Calculated properties

* ScAuSi (P$\bar{6}$m2, no. 187): r2SCAN electric field gradient V$_{zz}$ at Si 3.79 ×10²¹ V/m², η$_Q$(Si) 0.00